{"formula": "LiTa3O8", "sg": "P21/c", "xc": "HSE06", "calculated least direct gap [eV]": 5.34}
{"formula": "Pd4AuIn", "sg": "P4/mmm", "xc": "r2SCAN+rVV10", "formation energy [eV/atom]": -0.4}
{"formula": "monazite-type SrCrO4", "xc": "HSE06", "complexity factor of the electrons in HSE06": 3.4, "electron mass in HSE06, in the lightest direction [mₑ]": 6.95, "electron mass in HSE06, in the heaviest direction [mₑ]": 14.1, "least vertical distance from the electrons' band to the next, near its edge, in HSE06 [eV]": 0.00, "assured complexity factor of the electrons in HSE06": 3.4, "assured density-of-states mass of the electrons in HSE06 [mₑ]": 13.11}
{"formula": "Sb2AsSe2", "sg": "C2/m", "xc": "r2SCAN+rVV10", "bulk modulus [GPa]": 12}